Simulation summary

Compound & Space group & Case & Method & Remark & Result \\
\hline
ZnInGaO4 & R3m & Na on In's site, ordered model, charge -2, no free-carrier scattering, 1e20 defects/cm³, averaged over directions & HSE06 (partly with r2SCAN force constants) + T-matrix and Boltzmann transport & the same calculation in r2SCAN missed its lab check on dopants that give free carriers; the change in the bonds probably reaches beyond the atoms calculated; the real, disordered material conducts heat much less well & lattice thermal conductivity at 300 K (with only the defect's mass change) 23.6 W/(m K) \\
3C-SiC & - & Nb(C), charge +1, Nb relaxed off the site, no free-carrier scattering & r2SCAN + T-matrix and Boltzmann transport & this method missed its lab check on dopants that give free carriers; the defect's scattering is probably a little low; may not be converged in the phonon mesh & lattice thermal conductivity at 300 K (1e17 defects/cm³) 500 W/(m K); lattice thermal conductivity at 300 K (1e18 defects/cm³) 464 W/(m K); lattice thermal conductivity at 300 K (1e19 defects/cm³) 341 W/(m K); lattice thermal conductivity at 300 K (1e20 defects/cm³) 164 W/(m K) \\
Al1 N1 & - & C(Al), charge +1, no free-carrier scattering, 1e20 defects/cm³, averaged over directions & r2SCAN + T-matrix and Boltzmann transport & this method missed its lab check on dopants that give free carriers & lattice thermal conductivity at 300 K (with only the defect's mass change) 300 W/(m K) \\
zinc-blende GaAs & F-43m & O on As's site, charge +1, no free-carrier scattering, 1e20 defects/cm³ & r2SCAN + T-matrix and Boltzmann transport & this method missed its lab check on dopants that give free carriers & lattice thermal conductivity at 300 K (with only the defect's mass change) 36.6 W/(m K) \\
alpha-Al2O3 & R-3c & interstitial N, charge -3, no free-carrier scattering, 1e20 defects/cm³ & PBEsol (partly with r2SCAN force constants) + T-matrix and Boltzmann transport & the same calculation in r2SCAN missed its lab check on dopants that give free carriers; the defect's scattering is probably a little low & lattice thermal conductivity at 300 K (perpendicular to c) 27.0 W/(m K); lattice thermal conductivity at 300 K (along c) 26.7 W/(m K) \\
m-HfO₂ & - & Mo(Hf), charge +2, no free-carrier scattering, 1e20 defects/cm³, averaged over directions & PBEsol (partly with r2SCAN force constants) + T-matrix and Boltzmann transport & the same calculation in r2SCAN missed its lab check on dopants that give free carriers; the defect's scattering is probably a little low; the host's anharmonic force constants fit less well than usual & lattice thermal conductivity at 300 K (free paths limited by boundaries to 20 nm) 4.87 W/(m K); lattice thermal conductivity at 300 K (free paths limited by boundaries to 100 nm) 7.52 W/(m K); lattice thermal conductivity at 300 K (free paths limited by boundaries to 1000 nm) 10.5 W/(m K) \\
C & Fd-3m & Pd(C), charge -1, 3 unpaired electrons, no free-carrier scattering & r2SCAN + T-matrix and Boltzmann transport & this method missed its lab check on dopants that give free carriers; leaves out scattering by the defect's spin or reorientation & lattice thermal conductivity at 300 K (1e17 defects/cm³) 2310 W/(m K); lattice thermal conductivity at 300 K (1e18 defects/cm³) 2160 W/(m K); lattice thermal conductivity at 300 K (1e19 defects/cm³) 1510 W/(m K); lattice thermal conductivity at 300 K (1e20 defects/cm³) 501 W/(m K) \\
β-Ga₂O₃ & C2/m & C(O), threefold (two tetrahedral Ga neighbors) O site, neutral, C relaxed off the site, 1e20 defects/cm³, averaged over directions & r2SCAN + T-matrix and Boltzmann transport & this method missed its lab check & lattice thermal conductivity at 300 K (free paths limited by boundaries to 20 nm) 5.45 W/(m K); lattice thermal conductivity at 300 K (free paths limited by boundaries to 100 nm) 8.83 W/(m K); lattice thermal conductivity at 300 K (free paths limited by boundaries to 1000 nm) 13.6 W/(m K) \\
Ga1 P1 & - & B(Ga), neutral, 1e20 defects/cm³ & r2SCAN + T-matrix and Boltzmann transport & this method missed its lab check & lattice thermal conductivity at 300 K (free paths limited by boundaries to 20 nm) 6.50 W/(m K); lattice thermal conductivity at 300 K (free paths limited by boundaries to 100 nm) 15.2 W/(m K); lattice thermal conductivity at 300 K (free paths limited by boundaries to 1000 nm) 34.9 W/(m K) \\
cubic boron arsenide & F$\bar{4}$3m & zinc-on-boron substitution, charge -1, defect conc. 1E20 cm-3, w/o free-carrier scattering & r2SCAN + T-matrix and Boltzmann transport & this method missed its lab check on dopants that give free carriers & lattice thermal conductivity at 300 K (with only the defect's mass change) 264 W/(m K); lattice thermal conductivity at 300 K (with only the defect's force-constant change) 211 W/(m K) \\
BN & F-43m & Cl on N's site, charge +2, no free-carrier scattering, 1e20 defects/cm³ & PBEsol (partly with r2SCAN force constants) + T-matrix and Boltzmann transport & the same calculation in r2SCAN missed its lab check on dopants that give free carriers; from a small supercell, whose images affect the defect strongly & lattice thermal conductivity at 300 K (with only the defect's mass change) 515 W/(m K) \\